diamond cubic Si, substitutional Cd (Cd_{Si}), charge -1, spin 1/2, about Cs symmetry, nucleus: Si with 3 Si at 2.32 to 2.33 Å and 1 Cd at 2.61 Å, with the most spin
functional: HSE06 hybrid DFT
remark: sensitive to the k-mesh; the isotropic part lacks core polarization
isotropic hyperfine interaction with the ²⁹Si nucleus: -117 MHz
axial component b of the ²⁹Si hyperfine tensor (A∥ = a + 2b): -44.2 MHz